{"formula": "slab model of the orthorhombic Pca21 ZrO2 (111) surface (free-standing, 6 cation layers)", "case": "polar axis c, with 1 × (OH⁻ added on the positive face and H⁺ added on the negative face), doped with 1 Sr for Zr and 1 O vacancy per 46 Å² cell, dopants in the outermost cation layer at the polarization's positive face", "xc": "LDA on r2SCAN+rVV10 geometries", "remark": "not checked against measurements; includes a lasting rearrangement of the host", "dissolution energy of rocksalt SrO with displaced host cations forming monoclinic ZrO2 [eV per Sr]": -1.791}
{"formula": "a free-standing (101) film of 6 cation layers cut from anatase (I41/amd) TiO2", "case": "2×1 cell, bare, doped with 1 Sr for Ti and 1 O vacancy per 39 Å² cell, dopants in the second cation layer", "xc": "LDA on r2SCAN+rVV10 geometries", "remark": "not checked against measurements", "solution energy (taking up rock-salt SrO and giving off rutile TiO2) [eV per Sr]": 1.046, "vacuum-level offset of the doped film minus that of the undoped film (dopant-side face relative to the opposite face) [eV]": 0.26}